First-principles data

Task: estimate the DFT-r2SCAN result for the 11 non-hydroxyl O atoms (those within 4 Å of the defect) at interstitial H (charge -1; as a hydroxyl; nearest metals Zn at 2.4 Å, In at 2.5 Å, In at 2.5 Å, Ga at 2.7 Å and Ga at 2.7 Å) in amorphous InGaZnO_x (In/Ga/Zn molar ratio 2/3/1) (remark: not checked against measurements; a learned potential made the glass; metals trap two of the electrons, and in HSE06 such forms are almost never as stable as charge +1; without the cell's charged background, about 0.2 eV higher per unit of positive charge).
Answer: average O 1s XPS binding-energy shift (initial-state approximation, referenced to the same atoms without the defect) -0.07 eV